## copper bismuth sulfide (CuBiS₂) [Fdd2], (100) surface, thickness t = 9.5 Å
DFT-LDA results
E_vac − E_CBM: 3.99 eV

## thallium zirconium selenide (Tl₂ZrSe₃) [P2₁/m], (010) surface, thickness t = 6.0 Å
HSE03 results
E_vac − E_CBM: 3.67 eV

## Cd₃SSeTe [Cc], (010) surface, thickness t = 3.8 Å
HSE results
E_vac − E_CBM: 3.39 eV

## Lu2MoO6 [I-42m], (101) surface, 11.6 Å film
WC results
E_vac − E_CBM: 3.07 eV

## calcium diiodide [R3̄m], two-dimensional crystal, 1 monolayer
GGA-PBEsol results
E_vac − E_CBM: 2.91 eV

## indium aluminum nitride (InAl₂N₃) [Imm2], (010) surface, thickness t = 14.6 Å
GGA-PBEsol results
E_vac − E_CBM: 4.36 eV

## YFBr₂, two-dimensional crystal
r2SCAN+rVV10 results
E_vac − E_CBM: 3.53 eV

## AgP₂VS₆, substitutional magnesium impurity at the phosphorus site (Mg_P) in a sheet, 1 in every 4 substituted
r2SCAN+D3(BJ)-ATM results
remark: not the ground state; doubtful
E_vac − E_CBM: 5.88 eV

## calcium tin telluride (CaSn₂Te₃) [P3̄m1], (112̄0) surface, thickness t = 6.7 Å
GGA-PBEsol results
E_vac − E_CBM: 4.00 eV

## Al5PAsSb3 [R3m], (11-20) surface, 4.2 Å film
mTASK results
E_vac − E_CBM: 2.93 eV

## Rb₂TeO₂F₄, slab model of the (110) surface, thickness ≈ 10 Å, indexed as {10-10} in the underlying hexagonal cell, Cs substituted for the outermost Rb
GGA-PBEsol results
E_vac − E_CBM: 2.23 eV

## SrZnAsF [P4/nmm], (100) surface, thickness t = 8.1 Å
r²SCAN results
E_vac − E_CBM: 2.29 eV

## ordered Cd₀.₈Hg₀.₂S₀.₄Se₀.₆ [R3m], (112̄0) surface, thickness t = 8.5 Å
TASK results
E_vac − E_CBM: 3.75 eV

## ZrO2, (001) film, about 8 Å thick, with S for the outermost O
DFT-LDA results
E_vac − E_CBM: 5.48 eV

## YBiO3 [R-3], (0001) surface, 14.8 Å film
MS1 results
E_vac − E_CBM: 3.20 eV

## Si₂Se, two-dimensional crystal
DFT-LDA results
E_vac − E_CBM: 4.62 eV